{"compound": "HfZrTa₂N₂", "space_group": "Imma", "method": "HSE06", "average volume per atom [A^3/atom]": 14.2}
{"compound": "Sr₂Ni₂Ru₂Si₃Ge", "space_group": "C2", "system": "+1.5% biaxial strain parallel to (001), zero out-of-plane strain", "method": "PET-OMat-S (machine-learned potential)", "remark": "without LO-TO splitting", "highest phonon wavenumber at q = 0 (without LO–TO splitting) [cm^-1]": 397}